Simulation summary

bare Mo(110), reaction Mo(CO)6 → Mo(CO)5* + CO* at a full inhibitor layer of 1-hexyne (bound by BuCCH → C6H9* + ½ H2; 5.9 per nm²), 1.54 nm² cell by rev-vdW-DF2//r2SCAN+rVV10 (remark: not checked against measurements; from a constrained structure, not a true saddle) => apparent activation energy relative to the separated reactants 5.65 eV, activation energy from the adsorbed state 5.92 eV, change in transition-state energy on inhibition, inhibited minus uninhibited, most favourable site on each surface 10.27 eV
rutile TiO2, (111) film at -0.5% biaxial strain, space group C2/m by DD-PBE0 on r2SCAN+rVV10 geometries (remark: not checked against measurements) => calculated band gap E_g 3.01 eV
ML GaTe (GaSe prototype) atop polar ML α-In2Se3, 1×1 on 1×1 cells, the polar layer strained to fit, the polar layer's dipole towards GaSe-type GaTe, which lies on its fourfold side by rev-vdW-DF2 (remark: not checked against measurements) => binding energy per area between adjacent layers 16.52 meV/Å², interlayer spacing d (between the facing atomic planes) 3.120 Å, electrostatic potential jump across the slab, top minus bottom vacuum 1.287 V
single gas-phase pair of neutral Mg and Mn atoms, lowest-energy spin-unrestricted solution found by scalar-relativistic ωB97M-V (remark: unlike r2SCAN's) => excess of α over β electrons at an interatomic distance of 1.1 Å 3